Simulation summary

Crystal & Space group & System & Functional & Remark & ΔE relative to the P21 configuration [meV atom⁻¹] \\
\hline
Pd2TeSeS2 & P1 & P1 order with 44% unlike pairs & HSE06 & doubtful: it includes the strain energy of another functional's geometry & 3.811 \\